First-principles data

With PBEsol ΔSCF on r2SCAN geometries, we obtain for a Ti atom (bonded to 1 O at 1.98 Å and 5 N at 2.03 to 2.18 Å; 2.9 Å from the defect's centre; in the electrode's outer plane) at N on O's site (0.7 Å outside the electrode's outer plane) in a stack of (010)-oriented monoclinic ZrO2 between two (001)-oriented TiN electrodes with O added at an areal density of 5.5 nm⁻² (remark: atoms' shifts narrowly missed their lab check; one small model of the interface; includes a wider rearrangement of the stack; atoms move off their sites) a change in the same atom's Ti 2p binding energy on introducing the defect of -0.56 eV, an initial-state contribution to the Ti 2p core-level shift relative to the same atom without the defect of -0.60 eV and a final-state (screening) contribution to the Ti 2p binding energy shift relative to the same atom in the defect-free structure of 0.04 eV.